Simulation summary

DFT (r2SCAN) predicts that an O vacancy with added H and OH near the interface of GeO2 on Ge(001) (0.4 Å into the amorphous GeO2 from interface 1) (remark: one site in one model; shallow levels aren't counted; a lower structure may be missing) has a stable charge state throughout the Ge band gap of 0.00 e.